Formula	Symmetry	Case	Theory	Remark	Result
tetragonal Hf2NbGa	P4/mmm	-	HISS	-	density of states within about 0.2 eV of the Fermi level 0.744 states/eV per atom; mean Fermi velocity 4.517 10⁵ m/s
orthorhombic La3Pd2Ge2	Immm	-	r2SCAN meta-GGA	-	density of states within about 0.4 eV of the Fermi level 0.716 states/eV per atom
trigonal WMoCrC3	P3m1	(11-20) facet, 4.3-Å-thick slab	r2SCAN meta-GGA	-	work function 4.4 eV
orthorhombic Cd4ZnSe2Te3	Imm2	(010) facet, 8.8-Å-thick slab	MACE-MPA-0 (machine-learned potential)	-	surface energy 0.2 J/m²
rhombohedral Zr5S8	R-3m	-	DFT (PBEsol)	doubtful	density of states within about 0.4 eV of the Fermi level 0.417 states/eV per atom
monoclinic magnesium metagermanate (MgGeO3)	P21/m	two-dimensional (2D) nanosheet, 2-layer slab	HSE06+D3	-	mean distance to the nearest neighbour 1.787 Å; height between the outermost atoms 13.75 Å; mean spacing of the layers 7.486 Å
triclinic MgCd3AsSe2I	P1	-	SCAN0	doubtful: it includes the strain energy of another functional's geometry	energy of mixing from Cd4AsSe2I and Mg4AsSe2I in the I-4 structure -5.084 meV/atom
AlB2-type vanadium diboride	-	Ru_V, 1 in every 8 substituted	r2SCAN meta-GGA	-	substitution energy 3.1 eV
tetragonal V2CrCo	P4/mmm	Co_Cr^{0}, 32 atoms per supercell	r2SCAN meta-GGA	doubtful	density of states within about 0.4 eV of the Fermi level 0.754 states/eV per atom; spin polarisation near the Fermi level 62.51 %; net spin moment of the cell 11.48 μB; largest spin moment on one atom 1.394 μB
KNaHg2Br6	R-3	(11-20) surface, 10.7 Å film	HSE12+SOC	-	theoretical smallest direct gap 4.004 eV
tetragonal Ba4Sr4Ca5	I4/m	(100) facet, 22.2-Å-thick slab	AM05	-	theoretical band gap 0.0 eV
MgScAu4Al2	R-3m	neutral Mg vacancy, 32-atom cell, from the pure elements	r2SCAN meta-GGA	-	formation energy 1.0 eV
Sc9Ga3O2	P-3m1	Zn substituting for Ga (site 2 of 2), 1 in 6	PET-MAD-S 1.6 (machine-learned potential)	-	substitution energy 0.8 eV
tetragonal ScAsS	P4/nmm	(100) facet, 5.5-Å-thick slab	r2SCAN meta-GGA	-	surface energy 1.2 J/m²
AsSe2	C2/m	sheet, 5 layers	vdW-DF2	-	ionization energy 5.3 eV
orthorhombic tungsten diarsenide (WAs2)	Cmc21	(010) facet, 11.7-Å-thick slab	rev-vdW-DF2	-	density of states within about 0.2 eV of the Fermi level 0.451 states/eV per atom